{"compound": "sapphire (Al2O3)", "system": "Ga–C complex (GaAl–CAl), Q = +3, S = 1, ~C1", "method": "r2SCAN on HSE06 geometries", "net spin on all the Al atoms [electrons]": -0.04, "net spin on all the C atoms [electrons]": 0.00, "net spin on all the Ga atoms [electrons]": 0.00, "net spin on all the O atoms [electrons]": 2.04}